DFT-r2SCAN run on Σ3 asymmetric tilt grain boundary joining (441) and (225) planes about a [1-10] tilt axis in CsCl-type IrAl finished: radius of the largest interstitial hole, to the nearest nucleus = 2.16 Å
DFT-r2SCAN run on Σ51 [1-10](551) symmetric tilt boundary in a bicrystal of fcc copper finished: radius of the largest interstitial hole, to the nearest nucleus = 2.00 Å
DFT-r2SCAN run on Σ9 (110) twist grain boundary in fcc Al finished: radius of the largest interstitial hole, to the nearest nucleus = 2.24 Å
DFT-r2SCAN run on (100) twin boundary in the monoclinic phase of ZrO2 finished: radius of the largest interstitial hole, to the nearest nucleus = 2.05 Å
DFT-r2SCAN run on Σ9 (114)[1-10] symmetric tilt grain boundary in rock-salt TiN finished: radius of the largest interstitial hole, to the nearest nucleus = 2.43 Å
DFT-r2SCAN run on asymmetric 33.6° grain boundary (-2 -13 5)/(-3 -3 2) (Σ33) in L12 Al3Sc (remark: a lower structure may exist) finished: radius of the largest interstitial hole, to the nearest nucleus = 2.37 Å
DFT-r2SCAN run on Σ53 (6-41)[11-2] symmetric tilt grain boundary in bcc Ta (remark: may depend on the cell's size) finished: radius of the largest interstitial hole, to the nearest nucleus = 2.17 Å
DFT-r2SCAN run on the Σ3 (55-7)/(-1-13)[1-10] asymmetric tilt grain boundary in fcc Ir finished: radius of the largest interstitial hole, to the nearest nucleus = 2.13 Å